Calculated properties

At the r2SCAN level, Sr3Y3Cu4Si2 in P3m1 shows an enthalpy of formation of -0.38 eV/atom.